Simulation summary

According to r2SCAN+rVV10, Ca2Se3Y in P-3m1 has a formation energy of -2.23 eV/atom.
At the r²SCAN level, MgCuSn2P4 in I-4 shows an absorptive part of the interband relative permittivity at 0.5 eV of 12, an absorptive part of the interband relative permittivity at 0.75 eV of 10, an absorptive part of the interband relative permittivity at 1 eV of 4.9, an absorptive part of the interband relative permittivity at 1.25 eV of 2.6, an absorptive part of the interband relative permittivity at 1.5 eV of 0.96 and an absorptive part of the interband relative permittivity at 2 eV of 2.1.
At the r²SCAN level, Tl3Pu2TiS6 in C2/m shows a magnetic moment at the Pu site of 4.74 μ_B and a magnetic moment at the Ti site of 0.79 μ_B.
According to r²SCAN, CaF6Sn in Fm-3m has an average volume per atom of 18.7 Å³/atom.
According to r²SCAN, Li2Sc2ZrSe6 in C2/m has an energy separation ΔE to the next valence band of 0.00 eV.
At the r²SCAN level, V6AuSn in Pm-3 shows a free-carrier plasma energy without interband screening of 1.73 eV, a lowest plasmon energy ħω_pl of 17.21 eV, a total solar absorptance of an opaque surface of 41 %, a daylight transmission at 10 nm thickness of 16 % and a mean imaginary part of the interband dielectric function from 800 to 2500 nm of 44.
According to r²SCAN, Cu3PSe4 in I-42m has a modulus of rigidity of 30.2 GPa, an E-modulus of 79.6 GPa, a negative ratio of transverse to axial strain of 0.32, a density of 5.46 g cm⁻³, a bulk modulus −V(∂P/∂V) of 72.3 GPa and an AU of 0.84.
According to r²SCAN, Rh3Ti2Y in P4/mmm has a per-atom electron population of the occupied Y(4d) states of 2.1, a normalized first moment of the occupied Y 4d projected density of states about EF of -2.08 eV, a per-atom electron population of the occupied Ti(3d) states of 2.7, a normalized first moment of the occupied Ti 3d projected density of states about EF of -2.88 eV, a per-atom electron population of the occupied Rh(4d) states of 8.3 and a normalized first moment of the occupied Rh 4d projected density of states about EF of -3.19 eV.